Compound & Symmetry & Case & Theory & Remark & Result & measured \\
\hline
BaCu$_{6}$HgIn$_{6}$O$_{14}$ & R-3 & (02-21) face & r2SCAN & may be polar & surface formation energy 0.9 J m-2 & - \\
FeCo$_{2}$Ni$_{2}$ & I4/mmm & - & r2SCAN & - & density 8.85 g/cm^3; E$_{hull}$ (compound itself excluded from the hull) 57 meV per atom; cohesive energy per atom 4.73 eV per atom; D(E$_{F}$) 0.54 per eV per atom & - \\
Tl2(CN2)3 & R-3c & - & HSE06 & - & calculated band-gap energy 2.2 eV & - \\
GaZrF$_{7}$ & Pnma & - & r2SCAN & - & density 4.45 g/cm^3; E$_{hull}$ (compound itself excluded from the hull) 22 meV per atom; cohesive energy per atom 5.15 eV per atom & - \\
KMoO$_{3}$ & Pm-3m & - & r²SCAN+rVV10 & - & atomic volume 12 Å3/atom & - \\
InCrNbO7 & R-3 & (0001) surface & band alignment in G0W0 (on r²SCAN's bands) & - & ionization energy (G0W0) 10.46 eV; one-shot GW electron affinity at the most stable facet 6.53 eV & - \\
YIn(BO$_{3}$)$_{2}$ & R-3 & substitutional beryllium impurity at the boron site & r²SCAN, against HSE06's band edges & - & acceptor charge transition level referenced to the VBM 1.56 eV; deepest defect level measured from the nearest band edge 1.56 eV & - \\
Gd$_{3}$As$_{5}$O$_{12}$ & I-43m & - & r2SCAN & the magnetic order is undecided & magnetic moment per atom 0.3 μ_B/atom & - \\
Pb$_{2}$ZnSi$_{2}$O$_{7}$ & Fddd & - & r2SCAN & - & static dielectric constant 25 & - \\
LiNH$_{2}$ & P2$_{1}$2$_{1}$2 & - & vdW-DF3-opt2 & - & density 1.26 g/cm^3 & LiNH2 (tetragonal, I-4): density 1.18 g/cm³ \\
Na$_{2}$Pd$_{5}$GeI$_{2}$Br$_{2}$ & I4/mmm & spin-paired calculation & r²SCAN+rVV10 & - & atomic volume 23 Å3/atom & - \\
Sc5Rh2 & C2/c & (312) surface & r2SCAN & - & surface formation energy 1.4 J m-2 & - \\
pyrochlore Dy$_{2}$Mn$_{2}$O$_{7}$ & - & - & r2SCAN & - & B$_{0}$ 216 GPa & - \\
Ta$_{35}$WN$_{18}$ & Cm & (111) face & r2SCAN & - & surface formation energy 2.7 J m-2 & - \\
CdSn2O5 & Cmcm & (110) surface & r2SCAN & - & valence band maximum below the vacuum level 6.3 eV & - \\
AlB2-type MgB$_{2}$ & P6/mmm & - & r2SCAN & - & surface energy γ of the lowest-energy face in its most stable termination 1.06 J m-2; electron work function for the energetically most favorable surface orientation and termination 4.32 eV & - \\